{"compound": "zincite (zinc oxide)", "system": "substitutional C on the O site, charge q = 0, 2S = 2, direction-averaged", "method": "r²SCAN + T-matrix and Boltzmann transport", "remark": "this method missed its lab check; leaves out scattering by the defect's spin or reorientation; the change in the bonds probably reaches beyond the atoms calculated", "phononic thermal conductivity at 300 K with 1 × 10¹⁷ defects per cubic centimeter [W/m-K]": 48.1, "300 K lattice thermal conductivity at a defect density of 1E18 cm-3 [W/m-K]": 47.9, "κ_ph (T = 300 K, n_def = 1 × 10¹⁹ cm⁻³) [W/m-K]": 46.2, "lattice contribution to the thermal conductivity at 300 K with 1 × 10²⁰ defects per cm³ [W/m-K]": 36.0, "lattice thermal conductivity at 300 K for a defect concentration of 1 × 10²¹ cm⁻³ [W/m-K]": 15.7}